First-principles data

| Formula | System | Theory | Remark | Result |
|---|---|---|---|---|
| non-crystalline Al₂O₃ with 7.2 surface OH groups per square nanometer | reaction SiMe2(nOct)(NMe2) → SiMe2(nOct)* + NMe2* (SiMe2(nOct)(NMe2) = (dimethylamino)dimethyl(octyl)silane), 2.22 nm² supercell | ωB97M-V//r²SCAN+rVV10 | r2SCAN+rVV10 missed its lab check on barriers; a lower path may exist; crowded by its periodic images; one patch of a glass that a learned potential made; the slab has a lower form | activation barrier (from the adsorbed state) 2.39 eV |
| clean W(110) | reaction SiMe3(NHSiMe3) → hmds* + H* (by N-H scission; SiMe3(NHSiMe3) = hexamethyldisilazane), 1.13 nm² supercell | rev-vdW-DF2//r²SCAN+rVV10 | r2SCAN+rVV10 missed its lab check on barriers | activation barrier (from the adsorbed state) 0.67 eV; transition-state energy (relative to the separated reactants) -0.07 eV |
| noncrystalline SiO₂ surface with 4.1 OH per 100 Å² | etch step (*O)2Si(OH)2 + H2O(g) + H2O(g) → (*O)Si(OH)3 + *OH + H2O(g) (H2O breaking the Si-O back bond, with a second H2O as the proton's relay; once the site has reacted with 1 H2O), scission of the 1.63 Å bond at the Si with starting Si-O bonds of 1.61, 1.63, 1.63 and 1.63 Å, in-plane cell area 1.45 nm² | HSE06-D3(BJ)//r²SCAN+rVV10 with a ωB97M-V cluster correction | r2SCAN+rVV10 missed its lab check on barriers; a barrierless path may exist; one patch of a glass that a learned potential made; one site of one small amorphous model; the surface is metastable, as it has a lower form | activation barrier (from the adsorbed state) 1.44 eV; transition-state energy (relative to the separated reactants) 0.12 eV; reverse barrier (from the adsorbed products) 0.84 eV |
| Si(100)(2×1)-H, one H atop each dimer atom | etch step (*Si)SiF3 + HF(g) + H2O(g) → *SiH + H2O(g) + SiF4(g) (HF breaking the last Si-Si back bond, with H2O as the proton's relay; once the site has reacted with 2 HF), 1.18 nm² surface cell | HSE06-D3(BJ)//r²SCAN+rVV10 | r2SCAN+rVV10 missed its lab check on barriers | activation barrier (from the adsorbed state) 1.38 eV; transition-state energy (relative to the separated reactants) 0.63 eV; reverse barrier (from the adsorbed products) 2.43 eV |
| amorphous Si₃N₄ surface with 4.3 F/nm² and 4.3 NH/nm² | etch step (*N)SiF3 + H(g) → *NH + SiF3(g) (H• breaking the last Si-N back bond, from the N side; once the site has reacted with 2 HF), at a site with one Si that starts bonded to F at 1.57, F at 1.58, F at 1.58 and N at 1.67 Å, whose 1.67 Å bond breaks, 1.16 nm² cell | rev-vdW-DF2//r²SCAN+rVV10 | r2SCAN+rVV10 missed its lab check on barriers; a lower path may exist; its edge-sharing tetrahedra may be unusually reactive; one patch of a glass that a learned potential made; one site of one small amorphous model; semilocal DFT tends to lower or remove radicals' barriers; the surface is metastable, as it has a lower form | activation barrier (from the adsorbed state) 1.03 eV; transition-state energy (relative to the separated reactants) 0.94 eV; reverse barrier (from the adsorbed products) 1.38 eV; overall barrier (largest rise from any state to a later one, desorption included) 1.03 eV |
| amorphous InGaZnO4 with 6.9 OH per nm² | etch step *Ga + *OH + HF(g) + NH3(g) → *Ga-F + H2O(g) + NH3(g) (HF turning OH into H2O, with NH3 as the proton's relay, with its F going to Ga), 1.16 nm² cell | rev-vdW-DF2//r²SCAN+rVV10 | not checked against measurements; a higher saddle may lie on the way; one patch of a glass that a learned potential made; the saddle covers only a later part of the step; the surface is metastable, as it has a lower form | activation barrier (from the start of the path) 0.25 eV; transition-state energy (relative to the separated reactants) -1.56 eV; overall barrier (largest rise from any state to a later one, desorption included) 1.45 eV |
| Si₀.₅Ge₀.₅(100)-(2×1) slab with one H adsorbed on each atom of the surface dimers | reaction Ge-H* + PH3 → Ge-PH2* + H2, 1.22 nm² supercell | rev-vdW-DF2//r²SCAN+rVV10 | r2SCAN+rVV10 missed its lab check on barriers; one random arrangement of the alloy | activation barrier (from the adsorbed state) 1.95 eV; transition-state energy (relative to the separated reactants) 1.73 eV |
| clean Ru(0001) | reaction Pt(MeCp)Me3 → C9H15Pt* + H* (dissociative adsorption), 1.01 nm² surface cell | rev-vdW-DF2//r²SCAN+rVV10 | r2SCAN+rVV10 missed its lab check on barriers | activation barrier (from the adsorbed state) 0.17 eV; transition-state energy (relative to the separated reactants) -1.22 eV; reverse barrier 0.73 eV; overall barrier (largest rise from any state to a later one) 0.17 eV |
| non-crystalline HfO₂ with 6.7 surface OH groups per square nanometer | reaction WCl5 → WCl4* + Cl*, 1.19 nm² supercell | rev-vdW-DF2//r²SCAN+rVV10 | r2SCAN+rVV10 missed its lab check on barriers; a higher saddle may lie on the way; includes a rearrangement of the surface; one patch of a glass that a learned potential made; other bonds change too | activation barrier (from the adsorbed state) 0.32 eV |
| bare ZrO₂(-111) in the monoclinic phase | reaction HfCl3* → HfCl2* + Cl* (further dissociation; following HfCl4 → HfCl3* + Cl*; the grafted Hf is bonded to two O of the surface), 1.33 nm² surface cell | RPBE//r²SCAN+rVV10 | not checked against measurements | activation barrier 0.80 eV; reverse barrier 0.06 eV |
| clean TiN(100) surface | reaction SiMe3(NEt2) → C7H18NSi* + H* (by C-H scission, with the H going to the surface's N; SiMe3(NEt2) = (diethylamino)trimethylsilane), 1.16 nm² supercell | optB88-vdW//r²SCAN+rVV10 | r2SCAN+rVV10 missed its lab check on barriers | activation barrier (from the adsorbed state) 1.25 eV; transition-state energy (relative to the separated reactants) 0.25 eV |
| bare MgO(100) | etch step COF2(g) → COF (on 1 Mg and 1 O) + F (on 2 Mg) (COF2 breaking its C-F bond), 1.41 nm² cell | rev-vdW-DF2//r²SCAN+rVV10 | not checked against measurements; a lower path may exist; the path starts from an adduct; the saddle covers only a later part of the step; the saddle may be that of another motion | activation barrier (from the start of the path) 0.63 eV; transition-state energy (relative to the separated reactants) -0.64 eV |